Calculated properties

With LAK on r²SCAN geometries, we obtain for an O atom (of a hydroxyl; neighbours In at 2.23 Å (which has 6 O), Zn at 2.29 Å (4 O), In at 2.34 Å (6 O); H at 0.981 Å; 0.98 Å from the defect) at interstitial H (charge -1; as a hydroxyl; nearest metals In at 2.6 Å, In at 2.7 Å, In at 2.7 Å, Zn at 2.8 Å and Ga at 2.9 Å) in amorphous In-Ga-Zn oxide (In:Ga:Zn = 5:1:6) (remark: such values missed their lab check; a learned potential made the glass; metals trap two of the electrons, and in HSE06 such forms are almost never as stable as charge +1; includes a lasting rearrangement of the glass) a C_Q(¹⁷O) of -5.02 MHz and a quadrupolar asymmetry parameter η<sub>Q</sub> of 0.31.
Calculations on electron-impact ion-pair formation from gas-phase Mo(OH) giving Mo⁺ + OH⁻ with B2GP-PLYP-D3(BJ)//ωB97X-D3(BJ) (remark: not checked against measurements) yield a thermodynamic threshold energy at 0 K of 8.88 eV.
With ωB97X-D3(BJ), we obtain for gaseous Hf(NMe2)3 (name: tris(dimethylamido)hafnium) a Hf–N distance (center to ligand) of 2.035 angstrom and an angle between two Hf–N bonds of 117 degrees.
Calculations on La-doped wurtzite Al<sub>0.67</sub>Sc<sub>0.33</sub>N with La on 8.33% of cation sites ((0001) film, ε<sub>xx</sub> = ε<sub>yy</sub> = +3%, single SQS cell (Al<sub>28</sub>Sc<sub>16</sub>La<sub>4</sub>N<sub>48</sub>), lowest unconstrained switching pathway found, 48 f.u. switched) with r²SCAN+rVV10 (remark: not checked against measurements) yield a switching barrier E<sub>b</sub> of 40.0 meV per formula unit.
Calculations on Pca2₁ HfO<sub>2</sub> with 9.38% Ni on cation sites, compensated by vacancies on 4.69% of O sites (no applied stress, one quasirandom Hf<sub>29</sub>Ni<sub>3</sub>O<sub>61</sub> supercell, single-domain homogeneous reversal by way of the T phase (P4_2/nmc)) with r²SCAN (remark: not checked against measurements; probably an upper bound; an electronic state is unsure) yield a switching barrier E<sub>b</sub> of 45.1 meV per formula unit.
With PBE0-D3(BJ), we obtain for gaseous Ti(CH2tBu)Cl3 a d(Ti-C), centre to ligand of 2.022 angstrom, a d(Ti-Cl), centre to ligand of 2.181 angstrom, an IAO net atomic charge on the central titanium atom of 1.24 e and a net atomic charge of the central titanium atom by Bader partitioning of 2.00 e.
With rev-vdW-DF2//r²SCAN+rVV10, we obtain for the reaction O-H* + SiH2(NEt2)2 → O-SiH2(NEt2)* + HNEt2 (SiH2(NEt2)2 = bis(diethylamino)silane) at a full inhibitor layer of (dimethylamino)trimethylsilane (bound by SiMe3(NMe2) + H* → SiC3H9* + C2H7N; 0.7 per nm²) on methyl-functionalized amorphous SiO<sub>2</sub> (model of SiOCH) with 2.8 Si-CH<sub>3</sub>/nm² and 1.4 OH/nm² (surface cell area 1.45 nm²) (remark: not checked against measurements; one patch of a glass that a learned potential made; the by-product is still bonded; the slab may have a lower form) an energy of the byproduct-bound intermediate relative to the separated reactants of -0.59 eV.
With HISS, we obtain for a ruthenium substitutional on gallium in zinc blende GaAs (F-43m, no. 216) (total spin moment of 0 μB in the +1 charge state and 1 μB in the 0 charge state) (remark: from an extrapolated curve; such barriers missed their lab check, and real ones can be far lower) a classical electron trapping barrier from configuration-coordinate potential energy curves, defect charge +1 before capture of 0.99 eV.